DFT results

* tetragonal MnIr$_4$ (110) (space group I4/m), 4.2-Å-thick slab: PBEsol (remark: not the ground state) density of states within about 0.2 eV of the Fermi level 1.505 states/eV per atom, spin polarisation near the Fermi level 8.56 %, largest spin moment on one atom 2.774 μB
* ZrCoSi (space group Pnma), (001) surface, 14.1 Å film: r²SCAN+SOC density of states within about 0.2 eV of the Fermi level 0.776 states/eV per atom
* rhombohedral MnFeNi$_2$ (space group R3m): PBEsol (remark: doubtful) density of states within about 0.2 eV of the Fermi level 1.354 states/eV per atom, mean Fermi velocity 2.649 10⁵ m/s, spin polarisation near the Fermi level -4.00 %, shear modulus (Hill average) 121.4 GPa, Young's modulus (Hill average) 305.4 GPa, elastic constant C11 417.1 GPa
* tetragonal BaPt$_4$Si$_4$ (001) (space group I4/m), 4.6-Å-thick slab: MS0 (remark: doubtful) density of states within about 0.2 eV of the Fermi level 0.318 states/eV per atom
* monoclinic Ti$_2$TaW$_2$Mo$_4$ (space group C2/m): PBEsol density of states within about 0.2 eV of the Fermi level 0.721 states/eV per atom, shear modulus (Hill average) 95.45 GPa, Young's modulus (Hill average) 252.1 GPa, Poisson's ratio (Hill average) 0.321, longitudinal speed of sound in a polycrystal 5.458 km/s, transverse speed of sound in a polycrystal 2.805 km/s
* La2Au4Ag3 (space group Fmmm), (001) surface, 14.5 Å film: r2SCAN (remark: doubtful) density of states within about 0.2 eV of the Fermi level 0.477 states/eV per atom
* monoclinic W$_5$Ag$_2$ (100) (space group C2/m), 9.2-Å-thick slab: PBEsol density of states within about 0.2 eV of the Fermi level 0.659 states/eV per atom
* Ti4WRu3 (space group P4/mmm), (110) surface, 6.5 Å film: r2SCAN density of states within about 0.2 eV of the Fermi level 0.976 states/eV per atom